Computed values

- Mo4S3Te5 in Pm, monoclinic, (001) in-plane biaxial strain of +3%: PET-OMAD-S+D3(BJ) (machine-learned potential) strain energy per atom 22.01 meV per atom, average in-plane normal stress (+ tensile, − compressive) 5.441 GPa
- Sn7Si9 in R3m, -4.5% biaxial strain in the (0001) plane: PBEsol strain energy per atom 41.98 meV per atom, average in-plane normal stress (+ tensile, − compressive) -5.875 GPa
- Cu2InGaO4 in C2/m, monoclinic, uniaxial strain ε = +2% along [001]: PBEsol strain energy per atom 2.345 meV per atom, σ (uniaxial, tension positive) 3.243 GPa
- ScNaF4 in R-3m, rhombohedral, uniaxial strain ε = +1.6% along [0001]: PBE strain energy per atom 0.363 meV per atom, σ (uniaxial, tension positive) 1.082 GPa
- CoCu in P-6m2, hexagonal, under biaxial strain of +2.25% in the (10-10) plane, other dimensions fixed: MACE-MPA-0 (machine-learned potential) strain energy per atom 11.67 meV per atom, average in-plane normal stress (+ tensile, − compressive) 6.913 GPa
- HfZr3O8 in P-4m2, tetragonal, (001) in-plane biaxial strain of +1.6%: rev-vdW-DF2 strain energy per atom 9.230 meV per atom, average in-plane normal stress (+ tensile, − compressive) 8.548 GPa
- Ge3Hf3N8 in P-6, hexagonal, under biaxial strain of +2% in the (0001) plane, other dimensions fixed: PBEsol strain energy per atom 11.03 meV per atom, average in-plane normal stress (+ tensile, − compressive) 6.191 GPa
- L10 NiFe in P4/mmm, +1.8% shear strain between [110] and [001]: EAM (force field) strain energy per atom 3.455 meV per atom, shear stress component 5.948 GPa
- Mg3Sb2As2P2 in Cmm2, orthorhombic, +1% strain along the [010] axis, no transverse cell relaxation: MACE-MPA-0 (machine-learned potential) strain energy per atom 0.551 meV per atom, σ (uniaxial, tension positive) 0.653 GPa
- PbBi6Te10 in R-3m, rhombohedral, (0001) in-plane biaxial strain of -2.25%: PET-MAD-S 1.6+D3(BJ) (machine-learned potential) strain energy per atom 5.834 meV per atom, average in-plane normal stress (+ tensile, − compressive) -1.226 GPa
- monoclinic NiP2 in C2/c, monoclinic, (100) in-plane biaxial strain of -0.8%: LDA strain energy per atom 2.616 meV per atom, average in-plane normal stress (+ tensile, − compressive) -3.827 GPa
- HfSSe in C2/m, monoclinic, [010], [100] shear strain component = +3.6%: r2SCAN+rVV10 strain energy per atom 1.636 meV per atom, shear stress component 0.615 GPa
- Pb2SnTiO6 in P2_1/c, monoclinic, (001) in-plane biaxial strain of +1.5%: PET-OMAD-S (machine-learned potential) strain energy per atom 5.014 meV per atom, average in-plane normal stress (+ tensile, − compressive) 4.113 GPa
- Cs2MnS2 in Ibam, orthorhombic, uniaxial strain ε = +1.5% along [001]: PET-OMat-S+D3(BJ) (machine-learned potential) strain energy per atom 0.908 meV per atom, σ (uniaxial, tension positive) 0.593 GPa
- Ga2AsBr in R3m, rhombohedral, (0001) in-plane biaxial strain of -0.5%: LDA strain energy per atom 0.353 meV per atom, average in-plane normal stress (+ tensile, − compressive) -0.442 GPa
- GeSi3 in C2/m, +0.75% uniaxial strain along [100]: GFN1-xTB (tight binding) strain energy per atom 0.506 meV per atom, σ (uniaxial, tension positive) 0.959 GPa
- GeSiN2O in Cc, monoclinic, (010) in-plane biaxial strain of +3%: PBEsol (remark: doubtful) strain energy per atom 18.94 meV per atom
- ScAlN2 in P-6m2, hexagonal, [1-100], [0001] shear strain component = +4.5%: LDA strain energy per atom 11.34 meV per atom, shear stress component 7.080 GPa
- Na2Pt in P63/mmc, +1.5% biaxial strain in the (10-10) plane: PBE strain energy per atom 1.017 meV per atom, average in-plane normal stress (+ tensile, − compressive) 0.630 GPa
- zinc-blende GaP in F-43m, -2% biaxial strain in the (001) plane: PBE strain energy per atom 7.561 meV per atom, average in-plane normal stress (+ tensile, − compressive) -2.872 GPa
- CuAu-I AlGaAs2, (110) in-plane biaxial strain of +1.5%: SevenNet-0+D3(BJ) (machine-learned potential) strain energy per atom 2.951 meV per atom, average in-plane normal stress (+ tensile, − compressive) 1.366 GPa
- Sc6InN7 in Immm, +2.25% shear strain between [100] and [001]: LDA strain energy per atom 2.557 meV per atom, shear stress component 3.265 GPa
- Sc5InN6 in C2/m, +0.5% biaxial strain in the (100) plane: WC strain energy per atom 0.806 meV per atom, average in-plane normal stress (+ tensile, − compressive) 2.223 GPa
- WMoS3Se in P3m1, trigonal, (0001) in-plane biaxial strain of +3%: GFN1-xTB (tight binding) strain energy per atom 19.16 meV per atom, average in-plane normal stress (+ tensile, − compressive) 5.527 GPa
- Na2MgSn in P63/mmc, -1% uniaxial strain along [0001]: MACE-MPA-0+D3(BJ) (machine-learned potential) strain energy per atom 0.359 meV per atom, σ (uniaxial, tension positive) -0.446 GPa
- Na4AgCl5 in Immm, orthorhombic, -1.5% strain along the [010] axis, no transverse cell relaxation: PET-OMat-S (machine-learned potential) strain energy per atom 0.816 meV per atom, σ (uniaxial, tension positive) -0.790 GPa
- ZrS2, 2D sheet, uniaxial ε = +2% along the shortest lattice translation: GFN1-xTB (tight binding) strain energy per atom 2.344 meV per atom, uniaxial stress (tension positive) 0.900 N/m
- SrMgF4 in Cmc2_1, orthorhombic, (001) in-plane biaxial strain of +2%: CHGNet 0.3.0 (machine-learned potential) strain energy per atom 2.578 meV per atom, average in-plane normal stress (+ tensile, − compressive) 1.520 GPa
- VAu4 in I4/m, tetragonal, (110) in-plane biaxial strain of +1.2%: SevenNet-l3i5 (machine-learned potential) strain energy per atom 1.566 meV per atom, average in-plane normal stress (+ tensile, − compressive) 1.224 GPa
- Ga2ScAlO6 in P1, triclinic, under biaxial strain of +1.5% in the (100) plane, other dimensions fixed: PET-OMAD-S+D3(BJ) (machine-learned potential) strain energy per atom 5.026 meV per atom, average in-plane normal stress (+ tensile, − compressive) 4.961 GPa
- NaLi5P2 in P3m1, trigonal, (0001) in-plane biaxial strain of -1%: PET-OMAD-S (machine-learned potential) strain energy per atom 0.920 meV per atom, average in-plane normal stress (+ tensile, − compressive) -0.974 GPa
- MgTiCo6C2 in P4/mmm, tetragonal, uniaxial strain ε = -1% along [100]: r2SCAN strain energy per atom 1.205 meV per atom, σ (uniaxial, tension positive) -3.743 GPa